Relaxed structures from a DFT study of these cases:
- HfCl4 adsorbed on a full inhibitor layer of aniline (bound by aniline → C6H6N* + ½ H2; 3.7 per nm²) on bare Cu(110)
- the reaction [C6H6N]* + HfCl4 → Cl* + [C6H6N]HfCl3* at a full inhibitor layer of aniline (bound by aniline → C6H6N* + ½ H2; 3.7 per nm²) on bare Cu(110)
- the reaction HfCl4 → HfCl3* + Cl* at a full inhibitor layer of aniline (bound by aniline → C6H6N* + ½ H2; 3.7 per nm²) on bare Cu(110)
- HfCl4 adsorbed on a full inhibitor layer of aniline (bound by aniline → C6H6N* + ½ H2; 3.7 per nm²), less one molecule per cell, on bare Cu(110)

They can include metastable forms and reference structures, such as a clean host or a free molecule. Learned potentials proposed many of the starting structures, and made any amorphous part.

A slab (C24Cl4Cu72H24HfN4), relaxed in r2SCAN+rVV10 with the first 24 atoms held:
129
Lattice="10.07 0 0 0 10.6809 0 0 0 27.5" pbc="T T F"
Cu 1.259 1.78 6
Cu 3.776 1.78 6
Cu 6.294 1.78 6
Cu 8.811 1.78 6
Cu 1.259 5.34 6
Cu 3.776 5.34 6
Cu 6.294 5.34 6
Cu 8.811 5.34 6
Cu 1.259 8.901 6
Cu 3.776 8.901 6
Cu 6.294 8.901 6
Cu 8.811 8.901 6
Cu 0 0 7.259
Cu 2.518 0 7.259
Cu 5.035 0 7.259
Cu 7.552 0 7.259
Cu 0 3.56 7.259
Cu 2.518 3.56 7.259
Cu 5.035 3.56 7.259
Cu 7.552 3.56 7.259
Cu 0 7.121 7.259
Cu 2.518 7.121 7.259
Cu 5.035 7.121 7.259
Cu 7.552 7.121 7.259
Cu 1.256 1.787 8.476
Cu 3.775 1.791 8.48
Cu 6.299 1.792 8.476
Cu 8.813 1.786 8.482
Cu 1.256 5.344 8.484
Cu 3.777 5.343 8.487
Cu 6.296 5.343 8.494
Cu 8.812 5.346 8.495
Cu 1.258 8.895 8.497
Cu 3.772 8.888 8.49
Cu 6.297 8.883 8.487
Cu 8.812 8.893 8.478
Cu 5.034 0.002 9.707
Cu 2.521 0.01 9.761
Cu 2.517 3.572 9.763
Cu 5.045 3.568 9.777
Cu 7.557 3.581 9.78
Cu 10.068 3.579 9.783
Cu 0.006 7.114 9.786
Cu 2.519 7.116 9.792
Cu 5.026 7.116 9.788
Cu 7.555 7.1 9.798
Cu 7.551 10.669 9.751
Cu 10.068 10.671 9.77
Cu 1.256 1.759 10.946
Cu 3.782 1.818 10.991
Cu 6.309 1.755 10.958
Cu 8.812 1.803 10.978
Cu 3.793 5.29 11.018
Cu 1.26 5.359 11.012
Cu 6.289 5.364 11.029
Cu 1.275 8.93 11.037
Cu 3.756 8.94 10.999
Cu 6.277 8.89 11.004
Cu 8.811 8.872 10.951
Cu 8.815 5.32 11.074
Cu 5.041 0.009 12.095
Cu 7.548 0.014 12.201
Cu 0.002 0.072 12.246
Cu 2.521 0.075 12.239
Cu 2.512 3.579 12.223
Cu 0.036 7.136 12.226
Cu 2.548 7.092 12.244
Cu 0.025 3.482 12.262
Cu 5.087 3.49 12.265
Cu 7.578 3.494 12.253
Cu 4.976 7.131 12.255
Cu 7.491 7.14 12.269
N 8.812 10.283 13.677
H 3.358 1.63 13.805
N 1.336 3.332 13.782
N 6.342 3.612 13.803
N 3.721 7.423 13.838
H 5.743 1.023 14.009
H 3.709 4.805 13.988
H 3.702 8.418 14.043
H 6.38 4.582 14.095
H 0.875 8.781 14.145
C 8.805 8.939 14.077
C 10.019 8.22 14.174
C 7.601 8.233 14.287
H 6.667 8.783 14.283
H 8.625 0.242 14.445
C 2.504 1.281 14.386
H 1.095 4.118 14.382
C 10.026 6.837 14.433
C 1.414 2.163 14.551
C 8.818 6.149 14.61
H 0.903 6.338 14.602
C 7.61 6.852 14.563
H 8.826 5.084 14.805
H 6.671 6.37 14.819
C 6.185 1.44 14.918
C 6.529 2.798 14.925
C 3.83 5.286 14.955
C 3.817 6.69 15.004
H 3.519 10.213 15.078
C 2.614 0.126 15.165
C 0.453 1.836 15.518
H 9.674 2.497 15.668
C 6.387 0.639 16.033
H 4.112 3.448 15.993
H 6.103 10.273 15.997
C 7.051 3.322 16.123
C 4.043 4.525 16.084
C 1.637 10.482 16.094
H 7.288 4.379 16.183
C 0.564 0.675 16.271
C 3.941 7.298 16.275
H 3.919 8.381 16.353
H 1.725 9.592 16.705
H 9.876 0.458 17.015
Cl 0.8 5.089 17.06
C 6.93 1.166 17.2
C 7.251 2.52 17.236
C 4.191 5.136 17.339
C 4.131 6.537 17.411
H 7.074 0.541 18.072
H 7.664 2.957 18.137
Cl 3.419 2.039 18.239
H 4.6 4.571 18.175
H 4.259 7.029 18.369
Hf 2.1 3.927 18.632
Cl 0.316 2.827 19.64
Cl 2.816 5.215 20.423

A slab (C24Cl4Cu72H24HfN4), relaxed in r2SCAN+rVV10 with the first 24 atoms held:
129
Lattice="10.07 0 0 0 10.6809 0 0 0 27.5" pbc="T T F"
Cu 1.259 1.78 6
Cu 3.776 1.78 6
Cu 6.294 1.78 6
Cu 8.811 1.78 6
Cu 1.259 5.34 6
Cu 3.776 5.34 6
Cu 6.294 5.34 6
Cu 8.811 5.34 6
Cu 1.259 8.901 6
Cu 3.776 8.901 6
Cu 6.294 8.901 6
Cu 8.811 8.901 6
Cu 0 0 7.259
Cu 2.518 0 7.259
Cu 5.035 0 7.259
Cu 7.552 0 7.259
Cu 0 3.56 7.259
Cu 2.518 3.56 7.259
Cu 5.035 3.56 7.259
Cu 7.552 3.56 7.259
Cu 0 7.121 7.259
Cu 2.518 7.121 7.259
Cu 5.035 7.121 7.259
Cu 7.552 7.121 7.259
Cu 1.256 1.786 8.476
Cu 3.774 1.789 8.48
Cu 6.298 1.791 8.476
Cu 8.812 1.785 8.482
Cu 1.256 5.344 8.484
Cu 3.776 5.345 8.488
Cu 6.294 5.344 8.494
Cu 8.812 5.346 8.493
Cu 1.259 8.896 8.497
Cu 3.772 8.89 8.493
Cu 6.297 8.883 8.489
Cu 8.812 8.894 8.477
Cu 5.034 0 9.708
Cu 2.519 0.007 9.767
Cu 2.515 3.571 9.761
Cu 5.043 3.567 9.775
Cu 7.555 3.58 9.775
Cu 10.067 3.578 9.778
Cu 0.004 7.116 9.784
Cu 2.517 7.118 9.791
Cu 5.024 7.119 9.789
Cu 7.554 7.102 9.797
Cu 7.55 10.67 9.751
Cu 10.068 10.671 9.769
Cu 1.254 1.759 10.946
Cu 3.779 1.817 10.989
Cu 6.307 1.757 10.957
Cu 8.812 1.804 10.976
Cu 3.792 5.289 11.014
Cu 1.259 5.358 11.006
Cu 6.285 5.363 11.024
Cu 1.273 8.928 11.039
Cu 3.754 8.94 11.005
Cu 6.276 8.891 11.009
Cu 8.809 8.873 10.951
Cu 8.813 5.32 11.062
Cu 5.036 0.014 12.095
Cu 7.543 0.021 12.202
Cu 0.001 0.072 12.248
Cu 7.576 3.503 12.248
Cu 2.514 3.583 12.223
Cu 0.031 7.127 12.225
Cu 2.544 7.087 12.244
Cu 2.513 0.08 12.253
Cu 0.023 3.487 12.258
Cu 5.08 3.487 12.266
Cu 4.976 7.129 12.256
Cu 7.489 7.129 12.269
N 8.808 10.278 13.673
H 3.365 1.633 13.791
N 1.334 3.326 13.778
N 6.342 3.611 13.798
N 3.718 7.415 13.835
H 5.783 1.011 14.011
H 3.701 4.796 13.971
H 3.701 8.409 14.043
H 6.367 4.582 14.088
H 0.87 8.772 14.141
C 8.8 8.932 14.07
C 10.013 8.211 14.168
C 7.595 8.228 14.277
H 6.662 8.782 14.276
H 8.636 0.235 14.446
C 2.51 1.274 14.366
H 1.095 4.108 14.384
C 10.018 6.827 14.421
C 1.418 2.154 14.54
C 7.601 6.846 14.547
C 8.807 6.14 14.59
H 0.893 6.325 14.595
H 8.814 5.074 14.781
H 6.661 6.366 14.805
C 6.212 1.44 14.92
C 6.535 2.803 14.924
C 3.822 5.272 14.941
C 3.813 6.676 14.998
H 3.529 10.201 15.045
C 2.623 0.112 15.136
C 0.461 1.82 15.509
H 9.683 2.48 15.667
C 6.419 0.647 16.041
H 4.097 3.426 15.968
H 6.152 10.277 16.009
C 7.044 3.341 16.12
C 4.031 4.503 16.065
C 1.646 10.46 16.063
H 7.265 4.402 16.177
C 0.575 0.652 16.251
C 3.941 7.277 16.272
H 3.924 8.36 16.355
H 1.731 9.562 16.662
H 9.886 0.428 16.994
Cl 0.781 5.066 17.04
C 6.95 1.188 17.208
C 7.251 2.547 17.238
C 4.181 5.107 17.323
C 4.127 6.508 17.404
H 7.101 0.571 18.084
H 7.652 2.994 18.14
Cl 3.404 2.005 18.205
H 4.579 4.535 18.159
H 4.254 6.993 18.365
Hf 2.079 3.888 18.601
Cl 0.293 2.776 19.595
Cl 2.786 5.162 20.403

A slab (C24Cu72H24N4), relaxed in r2SCAN+rVV10 with the first 24 atoms held:
124
Lattice="10.07 0 0 0 10.6809 0 0 0 25" pbc="T T F"
Cu 1.259 1.78 6
Cu 3.776 1.78 6
Cu 6.294 1.78 6
Cu 8.811 1.78 6
Cu 1.259 5.34 6
Cu 3.776 5.34 6
Cu 6.294 5.34 6
Cu 8.811 5.34 6
Cu 1.259 8.901 6
Cu 3.776 8.901 6
Cu 6.294 8.901 6
Cu 8.811 8.901 6
Cu 0 0 7.259
Cu 2.518 0 7.259
Cu 5.035 0 7.259
Cu 7.552 0 7.259
Cu 0 3.56 7.259
Cu 2.518 3.56 7.259
Cu 5.035 3.56 7.259
Cu 7.552 3.56 7.259
Cu 0 7.121 7.259
Cu 2.518 7.121 7.259
Cu 5.035 7.121 7.259
Cu 7.552 7.121 7.259
Cu 1.256 1.788 8.477
Cu 3.774 1.79 8.48
Cu 6.299 1.792 8.481
Cu 8.813 1.786 8.487
Cu 1.256 5.345 8.488
Cu 3.776 5.341 8.487
Cu 6.295 5.34 8.492
Cu 8.811 5.347 8.495
Cu 1.257 8.893 8.495
Cu 3.774 8.891 8.489
Cu 6.297 8.888 8.489
Cu 8.811 8.894 8.481
Cu 5.036 0.006 9.71
Cu 2.516 0.007 9.751
Cu 2.511 3.571 9.767
Cu 5.041 3.565 9.775
Cu 7.557 3.578 9.786
Cu 10.066 3.582 9.777
Cu 0.005 7.112 9.794
Cu 2.522 7.115 9.788
Cu 5.028 7.116 9.777
Cu 7.551 7.106 9.793
Cu 7.552 10.673 9.762
Cu 10.067 10.672 9.766
Cu 1.244 1.759 10.95
Cu 3.772 1.816 10.993
Cu 6.306 1.762 10.974
Cu 8.804 1.806 10.993
Cu 3.781 5.292 11.015
Cu 1.262 5.37 11.022
Cu 6.291 5.361 11.014
Cu 1.276 8.912 11.029
Cu 3.766 8.938 10.985
Cu 6.282 8.897 11.008
Cu 8.815 8.868 10.953
Cu 8.812 5.329 11.069
Cu 5.029 0.019 12.103
Cu 0.009 0.038 12.234
Cu 7.548 0.015 12.224
Cu 2.513 0.059 12.208
Cu 10.067 3.51 12.242
Cu 2.499 3.565 12.233
Cu 5.011 7.102 12.231
Cu 5.044 3.507 12.261
Cu 7.545 3.524 12.274
Cu 0.045 7.127 12.263
Cu 2.562 7.113 12.255
Cu 7.513 7.132 12.264
N 8.824 10.223 13.664
N 1.284 3.37 13.768
N 6.271 3.68 13.801
N 3.806 7.49 13.771
H 6.003 1.036 13.928
H 3.182 1.526 13.88
H 3.875 8.495 13.915
H 6.257 4.658 14.073
H 3.407 4.907 14.142
C 8.822 8.88 14.08
C 10.027 8.157 14.243
H 0.892 8.704 14.204
H 6.68 8.746 14.223
H 1.06 4.193 14.319
C 7.608 8.186 14.271
H 8.82 0.187 14.452
C 2.308 1.277 14.485
C 1.274 2.229 14.583
C 7.598 6.829 14.637
C 10.011 6.793 14.595
C 8.796 6.127 14.788
H 0.886 6.299 14.802
C 6.218 1.498 14.895
C 6.37 2.89 14.948
H 6.644 6.375 14.882
C 3.845 6.825 14.998
H 8.78 5.079 15.064
C 3.601 5.445 15.065
H 3.163 10.149 15.249
C 2.324 0.153 15.31
C 0.266 2.006 15.533
H 9.519 2.716 15.62
C 6.344 0.714 16.031
H 6.229 10.318 15.951
C 6.635 3.462 16.204
C 4.122 7.501 16.198
H 4.339 8.565 16.175
C 1.313 10.619 16.236
C 0.291 0.881 16.348
H 3.411 3.706 16.293
H 6.72 4.541 16.291
C 3.601 4.775 16.279
H 1.33 9.743 16.874
H 9.565 0.74 17.071
C 6.616 1.293 17.267
C 6.755 2.675 17.34
C 4.121 6.823 17.411
C 3.854 5.459 17.465
H 6.708 0.68 18.155
H 6.953 3.152 18.294
H 4.331 7.372 18.322
H 3.855 4.935 18.412

A slab (C24Cl4Cu72H24HfN4), relaxed in r2SCAN+rVV10 with the first 24 atoms held:
129
Lattice="10.07 0 0 0 10.6809 0 0 0 27.5" pbc="T T F"
Cu 1.259 1.78 6
Cu 3.776 1.78 6
Cu 6.294 1.78 6
Cu 8.811 1.78 6
Cu 1.259 5.34 6
Cu 3.776 5.34 6
Cu 6.294 5.34 6
Cu 8.811 5.34 6
Cu 1.259 8.901 6
Cu 3.776 8.901 6
Cu 6.294 8.901 6
Cu 8.811 8.901 6
Cu 0 0 7.259
Cu 2.518 0 7.259
Cu 5.035 0 7.259
Cu 7.552 0 7.259
Cu 0 3.56 7.259
Cu 2.518 3.56 7.259
Cu 5.035 3.56 7.259
Cu 7.552 3.56 7.259
Cu 0 7.121 7.259
Cu 2.518 7.121 7.259
Cu 5.035 7.121 7.259
Cu 7.552 7.121 7.259
Cu 1.26 1.782 8.497
Cu 3.768 1.784 8.477
Cu 6.298 1.778 8.479
Cu 8.813 1.777 8.482
Cu 1.256 5.335 8.479
Cu 3.779 5.346 8.489
Cu 6.292 5.34 8.495
Cu 8.813 5.334 8.482
Cu 1.261 8.904 8.48
Cu 3.778 8.895 8.49
Cu 6.293 8.899 8.481
Cu 8.81 8.908 8.484
Cu 5.025 0.008 9.74
Cu 0.015 0.006 9.778
Cu 7.561 0.007 9.794
Cu 10.065 3.541 9.77
Cu 2.512 3.555 9.778
Cu 5.03 3.555 9.751
Cu 7.547 3.58 9.772
Cu 2.517 7.117 9.756
Cu 5.044 7.119 9.807
Cu 7.555 7.123 9.758
Cu 10.056 7.117 9.753
Cu 2.531 10.675 9.777
Cu 1.238 5.319 10.941
Cu 1.296 1.756 11.022
Cu 3.769 1.814 11.02
Cu 6.325 1.794 10.971
Cu 8.808 1.817 10.973
Cu 3.772 5.315 10.995
Cu 8.787 5.306 11.035
Cu 6.256 5.37 10.992
Cu 3.817 8.845 11.023
Cu 1.261 8.902 10.987
Cu 6.294 8.937 10.996
Cu 8.818 8.924 11.004
Cu 5.081 0.089 12.129
Cu 10.052 7.108 12.149
Cu 7.51 7.162 12.134
Cu 5.061 3.499 12.222
Cu 2.543 7.042 12.203
Cu 2.568 10.624 12.221
Cu 0.052 0.023 12.252
Cu 7.624 0.044 12.349
Cu 7.526 3.53 12.279
Cu 10.068 3.503 12.254
Cu 2.53 3.598 12.332
Cu 4.372 5.511 13.336
Hf 4.911 8.279 13.51
N 9.032 0.62 13.727
H 8.926 1.633 13.772
N 1.21 3.761 13.778
N 6.14 4.144 13.767
H 6.65 5.028 13.789
H 1.059 4.759 13.931
Cl 0.981 6.846 14.109
Cl 2.864 9.554 14.249
Cl 7.094 7.313 14.312
Cl 5.947 10.392 14.255
H 2.109 1.339 14.365
H 9.91 8.941 14.425
H 4.489 2.268 14.677
H 3.091 6.847 14.768
N 4.114 6.827 14.834
C 8.981 0.083 15.021
C 1.177 3.136 15.035
C 6.096 3.633 15.084
C 1.704 1.859 15.225
C 9.479 9.485 15.254
C 5.172 2.648 15.433
H 7.677 4.906 15.798
H 8.035 1.794 15.922
H 0.231 4.805 16.012
C 8.429 0.797 16.089
C 0.647 3.812 16.146
C 6.955 4.143 16.066
H 3.085 4.844 16.238
C 4.4 6.542 16.209
C 1.715 1.273 16.48
H 5.742 8.21 16.516
C 9.445 8.926 16.52
H 2.109 0.27 16.596
C 5.115 2.174 16.735
H 9.855 7.933 16.672
C 3.733 5.485 16.827
H 4.387 1.413 16.989
C 5.24 7.361 16.966
C 8.393 0.235 17.355
C 0.68 3.23 17.404
C 6.875 3.68 17.37
C 1.215 1.959 17.582
C 8.897 9.638 17.583
C 5.956 2.693 17.711
H 7.537 4.094 18.122
H 7.968 0.808 18.17
C 3.9 5.249 18.182
H 0.275 3.773 18.251
C 5.415 7.109 18.321
H 1.221 1.497 18.562
H 3.375 4.419 18.641
H 8.878 9.209 18.578
H 5.893 2.336 18.732
C 4.745 6.058 18.935
H 6.067 7.755 18.897
H 4.879 5.87 19.994

A slab (C24Cl4Cu72H24HfN4), relaxed in r2SCAN+rVV10 with the first 24 atoms held:
129
Lattice="10.07 0 0 0 10.6809 0 0 0 27.5" pbc="T T F"
Cu 1.259 1.78 6
Cu 3.776 1.78 6
Cu 6.294 1.78 6
Cu 8.811 1.78 6
Cu 1.259 5.34 6
Cu 3.776 5.34 6
Cu 6.294 5.34 6
Cu 8.811 5.34 6
Cu 1.259 8.901 6
Cu 3.776 8.901 6
Cu 6.294 8.901 6
Cu 8.811 8.901 6
Cu 0 0 7.259
Cu 2.518 0 7.259
Cu 5.035 0 7.259
Cu 7.552 0 7.259
Cu 0 3.56 7.259
Cu 2.518 3.56 7.259
Cu 5.035 3.56 7.259
Cu 7.552 3.56 7.259
Cu 0 7.121 7.259
Cu 2.518 7.121 7.259
Cu 5.035 7.121 7.259
Cu 7.552 7.121 7.259
Cu 1.257 1.794 8.489
Cu 3.777 1.791 8.475
Cu 6.296 1.788 8.482
Cu 8.811 1.787 8.487
Cu 1.253 5.34 8.494
Cu 3.776 5.339 8.49
Cu 6.298 5.341 8.488
Cu 8.81 5.344 8.504
Cu 1.257 8.89 8.492
Cu 3.779 8.89 8.475
Cu 6.296 8.893 8.5
Cu 8.809 8.897 8.49
Cu 2.517 0.008 9.715
Cu 5.037 0.008 9.747
Cu 0 10.678 9.736
Cu 7.551 0 9.769
Cu 2.513 3.571 9.779
Cu 5.034 3.568 9.773
Cu 7.561 3.564 9.782
Cu 10.067 3.568 9.79
Cu 2.521 7.114 9.773
Cu 5.033 7.111 9.781
Cu 7.565 7.118 9.797
Cu 10.059 7.121 9.789
Cu 3.783 8.936 10.942
Cu 1.252 1.772 10.984
Cu 3.765 1.817 11.005
Cu 6.292 1.78 10.963
Cu 8.811 1.781 11.026
Cu 3.776 5.307 11.02
Cu 1.265 5.382 11.02
Cu 6.306 5.364 10.995
Cu 1.264 8.892 11.017
Cu 6.294 8.885 11.023
Cu 8.799 8.925 11.018
Cu 8.822 5.309 11.052
Cu 2.498 0.012 12.115
Cu 4.979 0.046 12.185
Cu 7.557 0.017 12.248
Cu 2.575 7.151 12.234
Cu 10.069 7.174 12.24
Cu 10.068 10.679 12.162
Cu 0.008 3.494 12.282
Cu 2.508 3.546 12.272
Cu 5.02 3.532 12.259
Cu 7.567 3.48 12.274
Cu 5.066 7.083 12.256
Cu 7.575 7.131 12.262
N 6.273 3.862 13.71
N 3.854 7.638 13.691
H 3.914 8.655 13.722
N 1.27 3.767 13.799
H 6.397 4.867 13.8
H 1.232 4.75 14.05
H 9.123 5.427 14.031
Cl 6.182 10.624 14.037
H 2.027 1.224 14.058
C 9.039 6.473 14.306
H 1.119 6.842 14.368
H 3.92 5.081 14.482
C 0.123 7.27 14.473
C 7.799 6.988 14.739
H 4.341 2.398 14.793
H 6.915 6.36 14.767
C 1.694 1.677 14.993
C 1.266 3.013 14.977
C 6.284 3.277 15.001
C 3.704 7.16 14.997
C 0.023 8.557 15.002
H 0.927 9.134 15.155
C 3.733 5.789 15.286
C 7.725 8.238 15.336
C 5.19 2.54 15.457
H 8.25 3.988 15.494
C 8.868 9.043 15.481
H 6.77 8.593 15.702
H 3.543 9.127 15.839
C 7.379 3.451 15.852
H 9.498 0.226 15.973
C 3.497 8.062 16.051
C 1.766 0.968 16.184
C 0.876 3.59 16.197
H 0.554 4.628 16.215
N 8.78 10.226 16.217
H 2.142 10.632 16.179
C 3.534 5.347 16.587
C 5.181 2.008 16.736
H 3.582 4.286 16.795
H 4.317 1.449 17.075
C 7.361 2.94 17.141
C 3.264 7.608 17.339
C 1.391 1.554 17.389
C 0.94 2.871 17.381
C 6.259 2.217 17.593
C 3.277 6.246 17.617
H 8.205 3.113 17.796
H 3.09 8.323 18.135
Hf 8.112 10.064 18.124
H 1.466 1.002 18.318
H 0.649 3.349 18.31
Cl 5.866 9.496 18.316
H 6.216 1.867 18.618
H 3.109 5.89 18.625
Cl 9.24 8.158 18.799
Cl 8.799 0.981 19.669

A slab (C24Cl4Cu72H24HfN4), relaxed in r2SCAN+rVV10 with the first 24 atoms held:
129
Lattice="10.07 0 0 0 10.6809 0 0 0 27.5" pbc="T T F"
Cu 1.259 1.78 6
Cu 3.776 1.78 6
Cu 6.294 1.78 6
Cu 8.811 1.78 6
Cu 1.259 5.34 6
Cu 3.776 5.34 6
Cu 6.294 5.34 6
Cu 8.811 5.34 6
Cu 1.259 8.901 6
Cu 3.776 8.901 6
Cu 6.294 8.901 6
Cu 8.811 8.901 6
Cu 0 0 7.259
Cu 2.518 0 7.259
Cu 5.035 0 7.259
Cu 7.552 0 7.259
Cu 0 3.56 7.259
Cu 2.518 3.56 7.259
Cu 5.035 3.56 7.259
Cu 7.552 3.56 7.259
Cu 0 7.121 7.259
Cu 2.518 7.121 7.259
Cu 5.035 7.121 7.259
Cu 7.552 7.121 7.259
Cu 1.257 1.793 8.488
Cu 3.779 1.79 8.474
Cu 6.297 1.788 8.483
Cu 8.81 1.786 8.486
Cu 1.254 5.338 8.491
Cu 3.777 5.338 8.493
Cu 6.297 5.343 8.491
Cu 8.81 5.345 8.5
Cu 1.257 8.891 8.49
Cu 3.779 8.891 8.476
Cu 6.296 8.892 8.503
Cu 8.808 8.896 8.491
Cu 2.517 0.011 9.715
Cu 5.041 0.009 9.749
Cu 10.066 10.678 9.735
Cu 2.515 3.567 9.779
Cu 5.036 3.568 9.775
Cu 7.561 3.569 9.778
Cu 10.064 3.566 9.787
Cu 2.52 7.113 9.772
Cu 5.029 7.111 9.784
Cu 7.563 7.117 9.8
Cu 10.063 7.122 9.784
Cu 7.553 10.679 9.771
Cu 3.782 8.943 10.94
Cu 1.249 1.775 10.982
Cu 3.771 1.811 11
Cu 6.299 1.782 10.966
Cu 8.807 1.787 11.027
Cu 3.776 5.297 11.029
Cu 8.824 5.316 11.044
Cu 1.267 5.369 11.011
Cu 6.295 5.367 11.005
Cu 1.269 8.9 11.015
Cu 6.293 8.883 11.025
Cu 8.798 8.917 11.022
Cu 2.502 0.028 12.122
Cu -0.001 0.001 12.153
Cu 7.563 0.016 12.247
Cu 4.985 0.055 12.197
Cu 2.561 7.127 12.223
Cu 0.003 7.173 12.224
Cu 0.01 3.503 12.282
Cu 2.516 3.513 12.279
Cu 5.02 3.514 12.269
Cu 7.567 3.518 12.263
Cu 5.051 7.099 12.264
Cu 7.563 7.113 12.267
H 3.795 8.719 13.624
N 6.292 3.824 13.712
N 3.806 7.701 13.671
N 1.266 3.769 13.793
H 6.293 4.826 13.886
H 1.3 4.761 14.004
Cl 6.207 10.53 14.034
H 1.361 1.11 14.131
H 8.927 5.346 14.078
H 1.02 6.642 14.244
C 8.923 6.388 14.384
C 0.057 7.124 14.407
H 4.206 5.251 14.669
C 7.754 6.935 14.925
C 0.042 8.434 14.908
H 0.957 9.016 14.881
H 4.222 2.75 15.012
C 1.276 3.072 15.01
C 6.336 3.117 14.951
H 6.866 6.323 15.047
C 3.755 7.327 15.013
C 1.335 1.673 15.066
H 8.472 3.258 15.128
C 3.999 6.007 15.422
C 5.168 2.619 15.532
C 8.967 8.96 15.477
C 7.557 2.908 15.597
C 7.8 8.179 15.58
H 3.296 9.319 15.692
H 8.962 9.967 15.878
C 3.465 8.289 15.997
H 5.843 8.279 16.107
C 1.23 3.78 16.221
H 1.177 4.864 16.199
C 1.37 1.017 16.289
H 1.414 10.615 16.32
N 6.767 8.591 16.413
C 5.217 1.958 16.752
C 7.606 2.248 16.817
C 3.984 5.676 16.77
H 4.199 4.655 17.063
H 4.298 1.587 17.194
H 8.562 2.103 17.308
C 3.411 7.939 17.338
C 6.434 1.781 17.403
C 1.275 3.118 17.438
C 1.349 1.73 17.485
C 3.688 6.634 17.738
H 3.163 8.693 18.074
H 1.382 1.21 18.434
H 6.465 1.304 18.376
H 1.248 3.694 18.356
Hf 7.13 8.794 18.387
H 3.666 6.365 18.787
Cl 9.031 10.05 18.838
Cl 7.577 6.635 19.088
Cl 5.356 9.632 19.625

A slab (C24Cu72H24N4), relaxed in r2SCAN+rVV10 with the first 24 atoms held:
124
Lattice="10.07 0 0 0 10.6809 0 0 0 25" pbc="T T F"
Cu 1.259 1.78 6
Cu 3.776 1.78 6
Cu 6.294 1.78 6
Cu 8.811 1.78 6
Cu 1.259 5.34 6
Cu 3.776 5.34 6
Cu 6.294 5.34 6
Cu 8.811 5.34 6
Cu 1.259 8.901 6
Cu 3.776 8.901 6
Cu 6.294 8.901 6
Cu 8.811 8.901 6
Cu 0 0 7.259
Cu 2.518 0 7.259
Cu 5.035 0 7.259
Cu 7.552 0 7.259
Cu 0 3.56 7.259
Cu 2.518 3.56 7.259
Cu 5.035 3.56 7.259
Cu 7.552 3.56 7.259
Cu 0 7.121 7.259
Cu 2.518 7.121 7.259
Cu 5.035 7.121 7.259
Cu 7.552 7.121 7.259
Cu 1.254 1.788 8.493
Cu 3.775 1.79 8.482
Cu 6.3 1.791 8.478
Cu 8.814 1.781 8.493
Cu 1.254 5.334 8.491
Cu 3.774 5.336 8.486
Cu 6.297 5.337 8.487
Cu 8.812 5.34 8.493
Cu 1.255 8.892 8.488
Cu 3.778 8.893 8.483
Cu 6.299 8.897 8.494
Cu 8.809 8.903 8.484
Cu 2.511 0.013 9.72
Cu 5.041 0.017 9.724
Cu 7.553 0.011 9.791
Cu 10.064 3.548 9.793
Cu 2.507 3.553 9.779
Cu 5.034 3.572 9.765
Cu 7.567 3.562 9.779
Cu 2.525 7.112 9.77
Cu 5.035 7.112 9.77
Cu 7.558 7.115 9.781
Cu 10.063 7.114 9.79
Cu 10.067 10.679 9.773
Cu 1.228 1.755 11.02
Cu 3.758 1.836 11.015
Cu 6.282 1.803 10.965
Cu 3.783 5.3 11.006
Cu 8.832 5.309 11.031
Cu 1.279 5.356 10.991
Cu 6.309 5.367 10.999
Cu 1.274 8.88 11.001
Cu 3.78 8.929 10.955
Cu 6.28 8.902 11.007
Cu 8.8 8.902 10.97
Cu 8.804 1.77 11.066
Cu 2.508 0.013 12.122
Cu 4.962 0.062 12.13
Cu 0.071 7.088 12.249
Cu 2.584 7.099 12.24
Cu 5.063 7.104 12.232
Cu 7.602 7.11 12.233
Cu 10.037 10.605 12.231
Cu 7.425 0.083 12.266
Cu 0.003 3.53 12.287
Cu 2.508 3.544 12.274
Cu 7.567 3.546 12.263
Cu 5.035 3.57 12.255
N 6.296 3.688 13.742
N 3.845 7.605 13.711
N 1.271 3.826 13.79
H 3.825 8.623 13.766
H 1.242 4.821 13.988
N 7.078 9.984 14.012
H 1.737 1.225 14.123
H 6.346 4.624 14.137
H 6.184 9.511 14.133
C 8.087 9.133 14.202
C 9.429 9.658 14.243
H 3.885 5.021 14.348
C 7.922 7.708 14.335
H 9.53 0.047 14.443
C 9.05 6.872 14.412
C 0.293 7.402 14.379
C 0.446 8.809 14.385
H 4.256 2.187 14.542
H 1.441 9.221 14.515
H 8.911 5.808 14.582
H 6.936 7.322 14.594
H 1.143 6.787 14.653
C 6.32 2.718 14.783
C 1.248 3.123 14.999
C 3.927 7.071 14.999
C 1.505 1.746 15.054
C 5.171 1.988 15.095
C 3.946 5.684 15.208
H 8.389 3.034 15.267
C 7.485 2.485 15.519
H 4.003 8.99 15.971
C 5.183 1.066 16.135
C 4.003 7.913 16.12
C 0.972 3.786 16.206
H 0.784 4.856 16.192
H 1.69 0 16.282
C 1.487 1.066 16.262
H 4.266 0.545 16.389
C 4.046 5.164 16.491
C 7.496 1.558 16.552
H 4.063 4.088 16.625
C 6.344 0.844 16.865
H 8.414 1.392 17.105
C 0.959 3.101 17.411
C 4.096 7.385 17.399
C 1.217 1.734 17.452
C 4.121 6.008 17.596
H 6.352 0.119 17.671
H 4.155 8.057 18.248
H 0.75 3.643 18.326
H 1.209 1.2 18.394
H 4.198 5.596 18.594
